DFT results

- Mo(110) with half a monolayer of O adsorbed at three-fold hollows in a (2×1) pattern, surface Mo atom (bonded to O and 10 Mo, and to O of the adsorbate; 1.0 Å below the adsorbate-free surface's top heavy atom) beside intact adsorbed CO2, at a coverage of 0.89/nm²: RPBE ΔSCF on r2SCAN+rVV10 geometries Mo 3d5/2 XPS peak position on a Fermi-referenced binding-energy scale calibrated with one measured line 228.25 eV, Mo 3d5/2 CLS relative to the substrate component 0.35 eV